DFT results

Calculations on Sc2HfIr3 (P4/mmm) with DFT (r2SCAN) yield a reflectance dip wavelength of 430 nm and a dip reflectivity R_dip of 38 %.